Computed values

Formula; System; Method; Surface energy [J/m2]
C1b MnCoSb; (331) surface; r2SCAN; 1.44